Computed values

Ni18 O20 Th1 (P4/nmm) by r2SCAN+U => heat of formation -1.4 eV/atom